Simulation summary

a search for surface states (r2SCAN+rVV10) run on CdP2 (space group Pna21) finished: calculated band gap of the surface at the semilocal level = 1.59 eV
a search for surface states (r2SCAN+rVV10) run on sulvanite Cu3NbS4 (space group P-43m) finished: calculated band gap of the surface at the semilocal level = 1.58 eV
a search for surface states (r2SCAN+rVV10) run on AlInCu₂Te₂Se₂ (space group No. 5) (remark: may differ on a face or cut of like energy) finished: calculated band gap of the surface at the semilocal level = 0.66 eV
a search for surface states (r2SCAN) run on AlZnAsSe (space group No. 160) finished: calculated band gap of the surface at the semilocal level = 1.95 eV